DFT results

At the r2SCAN+rVV10 level, tetragonal Cu2ZnSiTe4(110) on a cubic BaSnO3(110) substrate, coincidence cell 2 shows a work per unit area to separate the interface into two free surfaces of 0.865 J m⁻², a minimum atom–atom distance between film and substrate of 1.87 Å and a dipole-induced potential shift at the interface of -0.133 eV.
At the r2SCAN+rVV10 with HSE06 band edges level, Pnma SrH2(100) on Pnma CaH2(001) shows a band offset VBM(SrH2) − VBM(CaH2) of 0.408 eV and a band offset CBM(SrH2) − CBM(CaH2) of 0.489 eV.
According to r2SCAN+rVV10 with HSE06 band edges, cubic Si(100) with a rhombohedral KNdS2(10-14) overlayer (remark: 4f levels left out) has a band offset VBM(KNdS2) − VBM(Si) of -1.85 eV and a band offset CBM(KNdS2) − CBM(Si) of 0.103 eV.
At the r2SCAN+rVV10 level, VRuTe4 (2L) shows a normal stiffness of 58.4 GPa/nm, a shear stiffness of 21.7 GPa/nm and an interlayer distance between facing atomic planes of 2.72 Å.
According to r2SCAN+rVV10 with HSE06 band edges, tetragonal CuGaS2(110) with a trigonal SrMg2As2(0001) overlayer has a band offset VBM(SrMg2As2) − VBM(CuGaS2) of 0.119 eV and a band offset CBM(SrMg2As2) − CBM(CuGaS2) of -0.206 eV.
According to r2SCAN+rVV10 with HSE06 band edges, orthorhombic GeSe(100) with a zinc-blende BeTe(110) overlayer has a band offset VBM(BeTe) − VBM(GeSe) of -0.662 eV and a band offset CBM(BeTe) − CBM(GeSe) of 0.390 eV.
At the r2SCAN with HSE06 band edges level, Mo on InAlP2(110) (remark: this method failed a lab check: a barrier's change between two contacts on one III–V crystal; this method failed a lab check: a barrier's change between two nitrides or other such compounds on Si or Ge) shows an E_c − E_F at the interface of 0.970 eV and an E_F − E_v at the interface of 1.26 eV.
At the r2SCAN+rVV10 level, orthorhombic BaPd(010) on a cubic C(110) substrate shows a minimum atom–atom distance between film and substrate of 2.72 Å.